Simulation summary

DFT (r2SCAN) run on LiSrYMg3N4 in C2/m, no. 12 finished: calculated density = 3.94 g/cm3, energy relative to the most stable decomposition products = 85 meV per atom, atomization energy per atom = 4.15 eV per atom
DFT (r2SCAN) run on CsAg2VSe3S in Ama2 finished: calculated density = 4.63 g/cm3, energy relative to the most stable decomposition products = -3 meV per atom, atomization energy per atom = 3.48 eV per atom
r²SCAN+rVV10 run on barium gallium oxide (Ba32Ga12O) in P1, no. 1 finished: calculated density = 4.74 g/cm3, energy relative to the most stable decomposition products = 16 meV per atom, atomization energy per atom = 2.84 eV per atom, density of states at the Fermi level = 0.48 per eV per atom
r²SCAN+rVV10 run on CsScTeSe in C2/c, no. 15 finished: calculated density = 4.07 g/cm3, energy relative to the most stable decomposition products = 94 meV per atom, atomization energy per atom = 4.12 eV per atom
DFT (r2SCAN) run on lanthanum niobium oxide (LaNb7O19) in P321, no. 150 finished: calculated density = 5.33 g/cm3, energy relative to the most stable decomposition products = -2 meV per atom, atomization energy per atom = 6.82 eV per atom
DFT (r2SCAN) run on indium nitride (InN) in P6_3mc, no. 186 finished: calculated density = 6.85 g/cm3, energy relative to the most stable decomposition products = 9 meV per atom, atomization energy per atom = 3.68 eV per atom [observed: InN (wurtzite, P63mc): density 6810 kg/m³, or 6.81 g/cm³ (300 K), cohesive energy 3.99 eV per atom]
r²SCAN+rVV10 run on ordered Sn0.1Si0.9 in I-4m2, no. 119 finished: calculated density = 2.90 g/cm3, energy relative to the most stable decomposition products = 60 meV per atom, atomization energy per atom = 4.62 eV per atom
DFT (r2SCAN) run on HfGe2O6 in P-31m, no. 162 finished: calculated density = 7.49 g/cm3, energy relative to the most stable decomposition products = 27 meV per atom, atomization energy per atom = 5.91 eV per atom
r²SCAN+rVV10 run on gadolinium indium selenide (GdIn13Se21) in R3, no. 146 finished: calculated density = 5.64 g/cm3, energy relative to the most stable decomposition products = 15 meV per atom, atomization energy per atom = 3.49 eV per atom
DFT (r2SCAN) run on hafnium tin oxide (HfSn2O6) in Cmmm, no. 65 finished: calculated density = 7.70 g/cm3, energy relative to the most stable decomposition products = 16 meV per atom, atomization energy per atom = 5.82 eV per atom
r²SCAN+rVV10 run on indium gallium selenide (InGa3Se5) in I2_12_12_1, no. 24 finished: calculated density = 5.18 g/cm3, energy relative to the most stable decomposition products = 85 meV per atom, atomization energy per atom = 3.41 eV per atom
DFT (PBEsol) run on intermetallic NiCu2In4Sn2 in P-3m1, no. 164 finished: calculated density = 8.04 g/cm3, energy relative to the most stable decomposition products = 7 meV per atom, density of states at the Fermi level = 0.38 per eV per atom
r²SCAN+D4 run on Bi3Sb2Br2F13 in Cc, no. 9 finished: calculated density = 6.43 g/cm3, energy relative to the most stable decomposition products = 21 meV per atom
r²SCAN+rVV10 run on calcium hafnium nitride (Ca2HfN2) in R-3m, no. 166 finished: calculated density = 5.65 g/cm3, energy relative to the most stable decomposition products = 88 meV per atom, atomization energy per atom = 5.57 eV per atom, density of states at the Fermi level = 0.31 per eV per atom
r²SCAN+U run on NaMn2V2(PO4)3 in C2/c, no. 15 finished: calculated density = 3.85 g/cm3, energy relative to the most stable decomposition products = 11 meV per atom
hybrid DFT (HSE06) run on barium mercury platinum oxide (Ba12HgPt5O18) in C2/m, no. 12, non-spin-polarized finished: calculated density = 8.07 g/cm3
DFT (r2SCAN) run on Ba4Al6O12Te in I-43m, no. 217 finished: calculated density = 3.86 g/cm3, energy relative to the most stable decomposition products = -12 meV per atom, atomization energy per atom = 6.11 eV per atom
DFT (r2SCAN) run on intermetallic V4Os in I4/m, no. 87 finished: calculated density = 9.89 g/cm3, energy relative to the most stable decomposition products = 22 meV per atom, atomization energy per atom = 5.70 eV per atom, density of states at the Fermi level = 0.71 per eV per atom
r²SCAN+rVV10 run on Hf15Ti4C16As4 in P6_3mc, no. 186 finished: calculated density = 10.66 g/cm3, energy relative to the most stable decomposition products = 89 meV per atom, atomization energy per atom = 7.55 eV per atom, density of states at the Fermi level = 0.22 per eV per atom
DFT (LDA) run on intermetallic ScPdSn in F-43m, no. 216 finished: calculated density = 7.31 g/cm3, energy relative to the most stable decomposition products = 58 meV per atom, density of states at the Fermi level = 1.00 per eV per atom
DFT (r2SCAN) run on calcium gallium nitride (Ca3Ga2N4) in I4_1/acd, no. 142 finished: calculated density = 4.23 g/cm3, energy relative to the most stable decomposition products = 16 meV per atom, atomization energy per atom = 4.36 eV per atom [observed: Ca3Ga2N4 (β, tetragonal): density 4.195 g/cm³ (X-ray density)]
r²SCAN+U run on Ca2Ti5O9 in P1 finished: calculated density = 4.33 g/cm3, energy relative to the most stable decomposition products = 25 meV per atom
DFT (r2SCAN) run on CsSr2LaRu4Ir4Si4As4 in P4mm finished: calculated density = 8.52 g/cm3, energy relative to the most stable decomposition products = 32 meV per atom, atomization energy per atom = 5.43 eV per atom, density of states at the Fermi level = 0.34 per eV per atom
DFT (r2SCAN) run on intermetallic Mn3Bi in Pmmn, no. 59 finished: calculated density = 7.44 g/cm3, energy relative to the most stable decomposition products = 84 meV per atom, atomization energy per atom = 2.93 eV per atom, density of states at the Fermi level = 0.56 per eV per atom